Calculations on a Zr atom (bonded to 6 O at 2.02 to 2.32 Å; 2.4 Å from the defect's centre; 5.0 Å into the amorphous ZrO2 from the interface) at an O vacancy (charge +1; spin moment 1 μB; 3.1 Å into the amorphous ZrO2 from the interface) in a stack of a-ZrO<sub>2</sub> on a-Al<sub>2</sub>O<sub>3</sub> with HSE06 (remark: one small model of the interface; includes a wider rearrangement of the stack) yield a ground-state Zr partial charge from intrinsic atomic orbitals of 1.59 e.